Simulation summary

| crystal | space group | case | theory | remark | defect formation energy [eV] |
|---|---|---|---|---|---|
| Zn2Ag2SrBa | P-3m1 | neutral vacant silver site (VAg), 24-atom supercell, elemental reference states | r2SCAN+SOC | - | 0.8 |
| W2NbTiN4 | Amm2 | neutral vacant tungsten site (VW) (site 2 of 2), 24-atom supercell, elemental reference states | PET-OMAD-S (machine-learned potential) | - | 0.1 |
| CoPdSi4 | R-3m | neutral Pd vacancy, 24-atom cell, from the pure elements | r2SCAN | - | 2.7 |
| AuK3Se2 | R-3c | neutral selenium-on-gold antisite (SeAu), 24-atom supercell, elemental reference states | rMS-RPBEl | doubtful: it includes the strain energy of another functional's geometry | 1.1 |
| Zn7MgS7Se | P3m1 | neutral vacant sulfur site (VS) (site 7 of 7), 48-atom supercell, elemental reference states | MS0 | doubtful: it includes the strain energy of another functional's geometry | 4.0 |
| Sc6GeAs2Te3 | P-1 | neutral tellurium-on-scandium antisite (TeSc) (next to 1 As, 2 Ge and 3 Te), 36-atom supercell, elemental reference states | HSE06 | doubtful: it includes the strain energy of another functional's geometry | 3.4 |
| BiOsBaO6 | P312 | neutral bismuth self-interstitial (Bi_i), 27-atom supercell, elemental reference states | SevenNet-0 (machine-learned potential) | - | 0.3 |
| Nb7TaN5 | Amm2 | neutral vacant nitrogen site (VN) (next to 6 Nb), 26-atom supercell, elemental reference states | PBEsol | - | 2.8 |
| Pb7SeTe6 | P-1 | neutral selenium-on-tellurium antisite (SeTe) (site 2 of 3), 28-atom supercell, elemental reference states | SevenNet-0 (machine-learned potential) | - | -0.2 |
| V5Se2S2 | C2/m | neutral vanadium-on-selenium antisite, 27-atom supercell, elemental reference states | r2SCAN | - | 3.3 |
| Al3GaCu4Y2 | P-4m2 | neutral gallium-on-yttrium antisite (GaY), 30-atom supercell, elemental reference states | PET-OMAD-S (machine-learned potential) | - | 3.0 |
| Mo2S3Te | P2/m | neutral vacant sulfur site (VS) (site 1 of 3), 24-atom supercell, elemental reference states | SCAN+rVV10 | doubtful: it includes the strain energy of another functional's geometry | 3.6 |
| CaH4SeO6 | C2/c | neutral vacant oxygen site (VO) (next to 1 Se), 24-atom supercell, elemental reference states | PBEsol | - | 1.1 |
| Pd8Si2P | P-1 | neutral carbon in an interstitial position (C_i), 33-atom supercell, elemental reference states | r2SCAN | - | 2.7 |
| Y6VO12 | R-3 | neutral O vacancy (next to 4 Y), 38-atom cell, from the pure elements | PBEsol | - | 0.1 |
| Al5InP6 | C222 | neutral copper in an interstitial position (Cu_i), 24-atom supercell, elemental reference states | LDA | doubtful: it includes the strain energy of another functional's geometry | 1.6 |